The Ti(Hg) defect in Cu2HgSnTe4 in I-42m (1 in every 4 substituted) was studied in DFT-LDA (remark: doubtful), where its total spin magnetic moment of the cell equals 0.455 μB and its maximum spin magnetic moment on a single atom equals 0.292 μB. Within DFT (PBEsol), a neutral F vacancy in AcCN2F in P21/m (40-atom cell) is found to have a total spin magnetic moment of the cell of 1 μB and a maximum spin magnetic moment on a single atom of 0.049 μB. Within mTASK, the Cs(Ba) defect (9-fold site) in Ba4Zr3O10 in I4/mmm (1 in every 8 substituted) is found to have a total spin magnetic moment of the cell of 1.008 μB and a maximum spin magnetic moment on a single atom of 0.371 μB. Within MS-PBEl, the Hg(In) defect in CoNi2InSb in P-6m2 (1 in every 6 substituted) (remark: doubtful) is found to have a total spin magnetic moment of the cell of 4.112 μB.